Computed values

[r2SCAN+rVV10] layered hexagonal ZnO with buckling suppressed by constraint, film constrained in plane to the (0001) net of the wurtzite phase, equibiaxial strain +2% (remark: the same calculation in HSE06 missed its lab check): computed band gap = 1.46 eV
[PBEsol ΔSCF on r2SCAN+rVV10 geometries] clean (110) surface of RuAl, Al atom (bonded to 3 C, and to 2 Ru and Al of the surface) of intact adsorbed AlMe3, at a coverage of 1.00/nm² (remark: its lab check passed, but had no case like this): core-level Al 2p3/2 binding-energy shift (relative to the substrate's own line) = 1.05 eV
[BEEF-vdW on rescaled rev-vdW-DF2 geometries] single Sn dopant replacing a host atom 3.9 Å under the Pd(100) surface (remark: the same calculation in rev-vdW-DF2 missed its lab check on pure metals): substitution energy (Sn taken from solid α-Sn, Pd returned to solid Pd) = -2.25 eV
[HSE06 (relaxed in HSE06)] single water molecule incorporated molecularly or as two hydroxyl groups in amorphous InGaZnO4 with a low density of 5.53 g cm⁻³ (remark: a learned potential made the glass; not checked against measurements, and a related check on crystals missed): standard deviation over sites beside voids of the energy as two hydroxyls less that as the whole molecule = 0.28 eV
[scalar-relativistic r2SCAN] free pair of neutral phosphorus and selenium atoms, lowest-lying state found, measured from the free-atom dissociation limit (remark: not checked against measurements): interaction energy (0.5 Å apart) = 1031.5 eV, interaction energy (0.6 Å apart) = 577.0 eV, interaction energy (0.7 Å apart) = 335.1 eV, interaction energy (0.8 Å apart) = 207.6 eV, interaction energy (0.9 Å apart) = 134.9 eV, interaction energy (1 Å apart) = 89.47 eV
[LAK + Boltzmann transport with a constant mean free path] CaAg2Ge2 [I4/mmm], r2SCAN structure (remark: not checked against measurements): transverse orbital magnetoresistance Δρ/ρ (averaged over three axes, with field times mean free path at 100 T nm) = 0.65 %, transverse orbital magnetoresistance Δρ/ρ (averaged over three axes, with field times mean free path at 1000 T nm) = 22 %, longitudinal orbital magnetoresistance Δρ/ρ (averaged over three axes, with field times mean free path at 100 T nm) = 0.29 %, longitudinal orbital magnetoresistance Δρ/ρ (averaged over three axes, with field times mean free path at 1000 T nm) = 12 %
[a collision-limit estimate on ωB97M-V//PBE0-D3(BJ)] gas-phase reaction ZrF(OH)3 → ZrF(OH)2 + OH (remark: not checked against measurements): log10 of an upper bound on the high-pressure rate constant in s⁻¹ (200 °C) = -40.7, log10 of an upper bound on the high-pressure rate constant in s⁻¹ (300 °C) = -30.6, log10 of an upper bound on the high-pressure rate constant in s⁻¹ (400 °C) = -23.6
[ωB97M-V//ωB97X-D3(BJ)] gaseous Mo(CO)4(N2)⁻, anion of: tetracarbonyl(dinitrogen)molybdenum: ground-state spin multiplicity = 2
[r2SCAN on r2SCAN+rVV10 geometries] isolated slab with 6 metal-atom layers built from bulk ferroelectric Pca21 HfO2 in the (010) orientation, c as the polar axis, uptake of 2 H2O per surface in a 26 Å² cell (remark: not checked against measurements; sensitive to the arrangement of H): magnitude of the difference between its faces' vacuum levels = 0.00 eV
[HSE06 on r2SCAN geometries] amorphous In-Ga-Zn oxide (In:Ga:Zn = 5:1:6), In atom (bonded to 5 O; 3.97 Å from the defect) at an O vacancy holding one H (charge -1; as H on metal; the missing O was bonded to 1 In, 1 Ga and 2 Zn; nearest metals Zn at 1.9 Å, Ga at 1.9 Å, In at 2.2 Å, Zn at 2.3 Å and Zn at 3.4 Å) (remark: such values missed their lab check, which had only other elements; a learned potential made the glass; it may ionize in a larger cell; metals trap two of the electrons, and in HSE06 such forms are almost never as stable as charge +1; the sign means little, as η is near 1): quadrupole coupling C_Q of ¹¹⁵In = 149 MHz
[ωB97M-V//PBE0-D3(BJ)] gas-phase reaction Co(EtCp)2 + HF → Co(EtCp)F + EtCpH (remark: not checked against measurements; a ground state's spin is unsure; the products need a change of spin; the barrier from the reactants' complex may be much higher): activation enthalpy at 298 K (one step, from separated reactants) = 77.8 kJ/mol, Gibbs energy of activation at 298 K and 1 bar (one step, from separated reactants) = 117 kJ/mol, Gibbs energy of activation at 500 K and 1 bar (one step, from separated reactants) = 146 kJ/mol, Gibbs energy of activation at 700 K and 1 bar (one step, from separated reactants) = 176 kJ/mol
[HSE06 on r2SCAN geometries] a-In–Ga–Zn–O with cation ratio In:Ga:Zn = 4:1:1, O atom (bonded to 2 In, 1 Ga and 1 Zn; 2.70 Å from the defect) at interstitial H (charge +1; as a hydroxyl; nearest metals Zn at 2.4 Å, In at 2.5 Å, In at 2.6 Å, In at 2.7 Å and In at 2.7 Å) (remark: such values missed their lab check; a learned potential made the glass): quadrupole coupling C_Q of ¹⁷O = -2.37 MHz
[transition-state theory on rev-vdW-DF2//r2SCAN+rVV10] amorphous SiO2 with 4.1 OH per nm², bis(tert-butylimido)bis(dimethylamido)molybdenum adsorbed, 1.45 nm² cell (remark: not checked against measurements; one patch of a glass that a learned potential made; the slab has a lower form): Arrhenius activation energy of molecular desorption (250 °C) = 1.15 eV, log10 of the rate constant of molecular desorption in s⁻¹ (150 °C) = 7.5, log10 of the rate constant of molecular desorption in s⁻¹ (250 °C) = 10.1, log10 of the rate constant of molecular desorption in s⁻¹ (350 °C) = 11.9, log10 of the rate constant of molecular desorption in s⁻¹ (450 °C) = 13.1
[r2SCAN + Landauer transport] hcp Ru(0001) / C40 VSi2(0001) junction, from bottom to top, 3:1 cell coincidence, strain no more than 1.7%, close-packed rows aligned (remark: this method missed its lab check on sharp joins of pure metals; an idealized interface): specific resistance = 2.81 fΩ m², mean electron reflection probability (incident from the lower Ru) = 87.0 %, mean electron reflection probability (incident from the upper VSi2) = 39.3 %, Landauer conductance per area = 0.2251 ×10¹⁵ S/m²
[PBEsol ΔSCF on r2SCAN+rVV10 geometries] bare Co(0001), surface Co atom (bonded to 9 Co, and to Si and Cl of the adsorbate; 0.2 Å above the adsorbate-free surface's top heavy atom) beside reacted SiCl4 (split into Cl2Si (on Co) and 2 × Cl (on Co)), coverage 1.19 per nm² (remark: its lab check passed, but had no case like this; other products may be lower; about the mean of a spin-split line): core-level Co 2p3/2 binding-energy shift (relative to the substrate's own line) = -0.19 eV
[r2SCAN+rVV10] SrTiO3 in the perovskite structure with 1 Ga and 1 F substituting for Ti and O, respectively, per 4 f.u., Pm-symmetry configuration, lowest in energy of those found, stress σ = 0, pseudocubic directions with c ≥ b ≥ a (remark: not checked against measurements; omits the quantum motion that keeps real SrTiO3 non-polar; includes local shifts around the defects): mean polar displacement of Ti along a = 0.010 Å, mean polar displacement of Ti along b = 0.000 Å, mean polar displacement of Ti along c = 0.101 Å
[ωB97M-V//ωB97X-D3(BJ)] gaseous HfHF, name: fluorohydridohafnium (remark: spin-contaminated): Hf 6s share of the orbital emptied by vertical ionization = 53 %, Hf 5d share of the orbital emptied by vertical ionization = 35 %, share of the orbital emptied by vertical ionization that lies outside the free atoms' occupied shells = 8 %, root-mean-square radius of the orbital emptied by vertical ionization = 1.7 Å
[PBE0-D3(BJ)//ωB97X-D3(BJ)] gas-phase dissociation BH(OMe) → B(OMe) + H (remark: not checked against measurements): bond dissociation energy at 0 K = 2.50 eV
[transition-state theory on RPBE//r2SCAN+rVV10] clean α-Al2O3(0001) surface, reaction HfCl3* → HfCl2* + Cl* (further dissociation; following HfCl4 → HfCl3* + Cl*; the grafted Hf is bonded to three O of the surface), 1.37 nm² slab cell (remark: not checked against measurements; a lower path may exist): log10 of the rate constant of crossing the barrier in s⁻¹ (from the start of the path, 100 °C) = -11.4, log10 of the rate constant of crossing the barrier in s⁻¹ (from the start of the path, 200 °C) = -6.3, log10 of the rate constant of crossing the barrier in s⁻¹ (from the start of the path, 300 °C) = -3.0, log10 of the rate constant of crossing the barrier in s⁻¹ (from the start of the path, 400 °C) = -0.6
[r2SCAN-D4//ωB97X-D3(BJ)] gas-phase electron-impact dissociative ionization e + Ir(CO)(PF3) → Ir(CO)⁺ + PF3 + 2e (remark: not checked against measurements): thermochemical threshold energy at 0 K = 10.68 eV
[LAK on r2SCAN geometries] amorphous In-Ga-Zn oxide (In:Ga:Zn = 4:2:3), Zn atom (bonded to 4 O; 2.47 Å from the defect) at interstitial H (charge -1; as a hydroxyl; nearest metals Zn at 2.5 Å, Zn at 2.5 Å, In at 2.6 Å, In at 2.9 Å and In at 3.0 Å) (remark: such values missed their lab check; a learned potential made the glass; it may ionize in a larger cell; metals trap two of the electrons, and in HSE06 such forms are almost never as stable as charge +1): quadrupole coupling C_Q of ⁶⁷Zn = -15.4 MHz
[r2SCAN+rVV10] H-capped Si0.5Ge0.5(001)-2×1, reaction H* + H* → H2(g) (recombinative desorption) at neighbouring atoms of two dimers in one row (Si-H and Si-H), 2.46 nm² slab cell (remark: one random arrangement of the alloy): zero-point correction to the activation barrier = -0.10 eV, zero-point correction to the reaction energy (to the separated products) = -0.16 eV
[rev-vdW-DF2] AlMe2Cl adsorbed on bare C54-TiSi2(001), not dissociated, surface concentration 0.64E14 cm-2 (remark: not checked against measurements; the thin slab distorts; the surface is metastable, as it has a lower form; at best metastable, as a reacted form is lower in r2SCAN+rVV10): adsorption energy (against half a free [AlMe2Cl]2 molecule) = -1.42 eV
[ωB97M-V/SMD//B3LYP-D4] first transition state in the aqueous cleavage of the In-O bond of In(OH)2(H2O)-OSn(OH)3 (a cluster model of an oxide of In, Ga, Zn or Sn, such as IGZO or ITO) by HF with H3O⁺, 3 further explicit waters, etchant at 1 mol/L, its parts already together, a path on which the metal first binds the new group; at this point: In-F forms: In-O Wiberg bond order (bond to the leaving group) = 0.40, intrinsic atomic orbital charge on the central In = 1.65 e, intrinsic atomic orbital charge on the leaving O = -0.86 e, In-F Wiberg bond order (forming bond) = 0.09
[B2GP-PLYP-D3(BJ)//ωB97X-D3(BJ)] gas-phase negative-ion formation process SeS + e⁻ → S + Se⁻ (remark: not checked against measurements): thermochemical threshold energy at 0 K = 1.84 eV
[optB88-vdW//rev-vdW-DF2] SiBr2(ads) on NbSi2(10-12) with Si termination (remark: the same calculation in rev-vdW-DF2 missed its lab check): adsorption energy (negative if bound) = -2.02 eV, formation energy (against HBr(g), SiH4(g) and H2(g)) = -2.29 eV
[ωB97M-V/C-PCM//B3LYP-D4] H3PO4-assisted hydrolysis of the Si–N bond in SiH2(NH2)-NHSiH3 (a cluster model of H-rich nitride or polysilazane) in aqueous solution, 3 additional explicit water molecules, 1 M etchant, associative mechanism (remark: this method missed its lab check; no saddle was found, so a constrained structure stands in for it): Gibbs energy of the sixth transition state relative to the separated reactants (Si-N breaks, 25 °C) = 1.3 kJ/mol
[PBEsol on r2SCAN+rVV10 geometries] rutile TiO2, (100) film strained 25% of the way to the lattice of IrO2, space group P42/mnm, the ideal rutile cell's axes (remark: this method missed its lab check; its symmetry isn't settled): optical permittivity along a = 7.58, optical permittivity along b = 7.57, optical permittivity along c = 8.89
[r²SCAN] H_i in a-Ga-Zn-O (Ga:Zn = 5:1), sample #8 (174 atoms), Fermi level at the CBM, relative to ½H2 (remark: a learned potential made the glass; not checked against measurements): formation energy at the most stable site (charge +1) = -0.36 eV, formation energy at the most stable site (charge -1, counting only the hydride at -1) = 0.50 eV, formation energy at the most stable site (charge -1, as a hydroxyl beside two trapped electrons) = 0.35 eV
[B3LYP-D4/C-PCM with no outer waters] [Cu(N2H4)(H2O)2]⁺(aq), T-shaped, singlet, ligand bound by 1 amine N; ligand, in any protonation state: hydrazine: highest harmonic wavenumber = 3814 cm-1
[HSE06 on r2SCAN geometries] amorphous In-Zn oxide (In:Zn = 1:2), O atom (bonded to 2 In and 2 Zn; 2.43 Å from the defect) at an O vacancy (charge +2; the missing O was bonded to 3 In and 2 Zn; nearest metals Zn at 2.2 Å, In at 2.4 Å, In at 2.4 Å, Zn at 2.4 Å and In at 2.6 Å) (remark: such values missed their lab check; a learned potential made the glass; the sign means little, as η is near 1): quadrupole coupling C_Q of ¹⁷O = -1.69 MHz
[harmonic transition-state theory on RPBE//rev-vdW-DF2] CH3CH2OH* dissociation to CH3CH2O* + H* on Cl/Rh(111) with 6.0 Cl atoms/nm², simulation cell of 1.01 nm² in the surface plane: log10 of the forward rate constant in s⁻¹ (200 °C) = 2.3, log10 of the forward rate constant in s⁻¹ (300 °C) = 4.1, log10 of the forward rate constant in s⁻¹ (400 °C) = 5.5, log10 of the backward rate constant in s⁻¹ (300 °C, per site at unit coverages) = 10.0